Calculated properties

When the GaSb(100)–Ag interface is calculated with r2SCAN meta-GGA, the interface energy E_int is 0.65 J/m².
When the Si(100)–CaSi interface, with segregated O is calculated with r2SCAN meta-GGA, the interface energy E_int is -0.30 J/m².
We ran r2SCAN meta-GGA on the Si(111)–IrSi interface, with segregated Y and found that its interface energy E_int is 0.23 J/m².
When the α-Ga2O3(0001)–AuGa2 interface is calculated with r2SCAN meta-GGA, the interface energy E_int is 1.12 J/m².
When the InAlAs2(001)–La3Sn7 interface is calculated with r2SCAN meta-GGA, the interface energy E_int is 0.24 J/m².
We ran r2SCAN meta-GGA on the 6H-SiC(000-1)–Nb3Ir interface and found that its interface energy E_int is 1.63 J/m².
We ran r2SCAN meta-GGA on the GaN(10-10)–YSn3 interface and found that its interface energy E_int is 0.40 J/m².
We ran r2SCAN meta-GGA on the Si(100)–Ni3Si interface, with segregated N and found that its interface energy E_int is 0.48 J/m².
We ran r2SCAN meta-GGA on the GaP(110)–Cr interface and found that its interface energy E_int is 1.10 J/m².
We ran r2SCAN meta-GGA on the SiGe(100)–Er5Si3 interface and found that its interface energy E_int is 0.26 J/m².
We ran r2SCAN meta-GGA on YB12 on Si(001) and found that its interface energy E_int is 1.66 J/m².
We ran r2SCAN meta-GGA on the AlGaAs2(110)–YPt2 interface and found that its interface energy E_int is 0.47 J/m².
We ran r2SCAN meta-GGA on the H-terminated diamond(111)–RhSi interface and found that its interface energy E_int is 0.68 J/m².
We ran r2SCAN meta-GGA on the Si(110)–ZrN interface and found that its interface energy E_int is 1.65 J/m².
We ran r2SCAN meta-GGA on the CdS(000-1)–TiAl2 interface and found that its interface energy E_int is 0.02 J/m².
When the Si(110)–TiSi interface, with segregated H is calculated with r2SCAN meta-GGA, the interface energy E_int is 1.33 J/m².
When the ZnSe(110)–Ir interface is calculated with r2SCAN meta-GGA, the interface energy E_int is 1.77 J/m².
We ran r2SCAN meta-GGA on the Ge(111)–Rh2Sn interface and found that its interface energy E_int is 0.09 J/m².
We ran r2SCAN meta-GGA on the AlSb(001)–Eu interface and found that its interface energy E_int is -2.34 J/m².
We ran r2SCAN meta-GGA on the CdTe(001)–LaB6 interface and found that its interface energy E_int is 0.82 J/m².
When the β-Ga2O3(001)–RhIn interface is calculated with r2SCAN meta-GGA, the interface energy E_int is 1.25 J/m².
When the Si(100)–SrSi interface, with segregated Bi is calculated with r2SCAN meta-GGA, the interface energy E_int is 0.41 J/m².
When Er3Si5 on InP(110) is calculated with r2SCAN meta-GGA, the interface energy E_int is 0.07 J/m².
When the InGaP2(110)–OsO2 interface is calculated with r2SCAN meta-GGA, the interface energy E_int is -1.94 J/m².